Q: What does DFT (r2SCAN) give for InF3 in #167?
A: The crystal density is 4.83 g/cm³, the energy relative to the most stable decomposition products is -919 meV atom⁻¹ and the atomization energy per atom is 4.06 eV per atom.
Experiment gives it a density of 4.39 g/cm³ (hexagonal, 298 K) and a cohesive energy of 4.31 eV per atom (heats of formation).

Q: What does perturbation theory (r2SCAN) give for rhombohedral C60 polymer (C) in #166?
A: The high-frequency dielectric constant ε_∞ used in the AMSET calculation is 5.9.

Q: What does DFT (r2SCAN) give for Zr4Ta2C5(131) in #12?
A: The E_vac − E_F is 3.43 eV.

Q: What does PBE0 give for BaZnO2 in P3121?
A: The calculated band gap is 4.69 eV.